Simulation summary

B2 AlRu (space group Pm-3m) was studied in PBE, where its DOS within ~0.2 eV of EF equals 0.769 states/eV per atom and its average Fermi velocity equals 5.702 10⁵ m/s.
A neutral O vacancy (next to 1 Cu and 3 Ga) in Cu2InGaO4 (space group P-3m1) (32-atom cell) was studied in B3LYP, where its theoretical max. energy gap near EF equals 2.302 eV and its theoretical energy gap between occupied and unoccupied states equals 2.302 eV.
A sheet of ZrNBr (space group Pmmn) (1 layer) was studied in LDA, where its cleaving energy equals 0.23 J m⁻².
ScZrCu2 (space group P4/mmm) was studied in PBE (remark: doubtful: it includes the strain energy of another functional's geometry), where its formation energy from the elements equals -0.19 eV/atom.